Calculated properties

Formula  Space group  Case  Theory  Remark  Result
Y<sub>4</sub>Hf<sub>3</sub>ZrPb<sub>4</sub> intermetallic  C2/m  on the lattice of Y4Hf3ZrSb4  DFT-HSE06  -  average DOS within approximately ±0.4 eV of the Fermi level 0.909 states/eV per atom
Ta<sub>2</sub>Mn<sub>2</sub>IrRh<sub>3</sub> intermetallic  Fmmm  -  DFT-HSE06  doubtful: it relaxed to a cell whose proportions differ from the given one's by over 8%  average DOS within approximately ±0.4 eV of the Fermi level 0.329 states/eV per atom; spin polarisation near the Fermi level -66.14 %; highest Gamma-point phonon wavenumber of the calculated cell 259.2 cm^-1; maximum local spin moment 4.148 μB; energy relative to the composition-weighted average of TaMnIr<sub>2</sub> and TaMnRh<sub>2</sub> in their P4/mmm forms -7.428 meV per atom
BiSn<sub>3</sub>Al<sub>2</sub>Au<sub>4</sub>Sb<sub>2</sub>  I-42m  on the lattice of Au4In2Sn3BiSb2  DFT (LDA)  -  average DOS within approximately ±0.4 eV of the Fermi level 0.407 states/eV per atom
Ti4SnGeAs2Te4  I-42m  at 3 GPa  rVV10  -  average DOS within approximately ±0.4 eV of the Fermi level 0.600 states/eV per atom
W<sub>3</sub>Mo<sub>6</sub>Mn<sub>2</sub>Cr intermetallic  Imm2  -  DFT-r2SCAN  -  average DOS within approximately ±0.4 eV of the Fermi level 0.788 states/eV per atom; highest Gamma-point phonon wavenumber of the calculated cell 283.1 cm^-1; energy relative to the composition-weighted average of WMo<sub>2</sub>Cr and WMo<sub>2</sub>Mn in their F-43m forms -4.805 meV per atom
Bi<sub>2</sub>Lu<sub>3</sub>SbO<sub>6</sub>  C2/m  -  optPBE-vdW  doubtful  average DOS within approximately ±0.4 eV of the Fermi level 0.179 states/eV per atom
Sb<sub>2</sub>N<sub>4</sub>SeS<sub>3</sub>  Cm  -  rVV10  -  average DOS within approximately ±0.4 eV of the Fermi level 0.371 states/eV per atom; VRH shear modulus G 7.25 GPa; E<sub>VRH</sub> 19.03 GPa; energy relative to the composition-weighted average of SbN<sub>2</sub>Se<sub>2</sub> and SbN<sub>2</sub>S<sub>2</sub> in their C2/m forms 1.472 meV per atom; VRH Poisson's ratio 0.313
PdPtSb<sub>2</sub> (palladium platinum antimonide)  P-3m1  -  r2SCAN+rVV10  -  average DOS within approximately ±0.4 eV of the Fermi level 0.456 states/eV per atom
vanadium disulfide (VS<sub>2</sub>)  P4<sub>2</sub>/mnm  -  BEEF-vdW  -  average DOS within approximately ±0.4 eV of the Fermi level 0.867 states/eV per atom
CaFeO<sub>2</sub> (calcium iron oxide)  C2/m  -  DFT (LDA)  -  average DOS within approximately ±0.4 eV of the Fermi level 0.487 states/eV per atom; spin polarisation near the Fermi level -59.71 %; maximum local spin moment 2.631 μB
BaWO<sub>3</sub> (barium tungsten oxide)  Pm-3m  -  DFT-PBEsol  -  average DOS within approximately ±0.4 eV of the Fermi level 0.334 states/eV per atom
Zr4TiHfN6  P3m1  -  r2SCAN-L  -  average DOS within approximately ±0.4 eV of the Fermi level 0.341 states/eV per atom
Y3AlN  Pm-3m  -  vdW-DF3-opt2  -  average DOS within approximately ±0.4 eV of the Fermi level 0.388 states/eV per atom; highest Gamma-point phonon wavenumber of the calculated cell 433.5 cm^-1
W<sub>2</sub>LaSiGeC  P4mm  -  r2SCAN+SOC  -  average DOS within approximately ±0.4 eV of the Fermi level 0.384 states/eV per atom; energy relative to the composition-weighted average of LaW<sub>2</sub>Si<sub>2</sub>C and LaW<sub>2</sub>Ge<sub>2</sub>C in their P4/mmm forms -7.517 meV per atom
BiMnSbO<sub>6</sub>  P312  -  DFT (LDA)  -  average DOS within approximately ±0.4 eV of the Fermi level 0.235 states/eV per atom; spin polarisation near the Fermi level 43.33 %; maximum local spin moment 2.761 μB
Ru<sub>4</sub>CuPtAl<sub>6</sub> intermetallic  C2/m  -  DFT (LDA)  -  average DOS within approximately ±0.4 eV of the Fermi level 0.214 states/eV per atom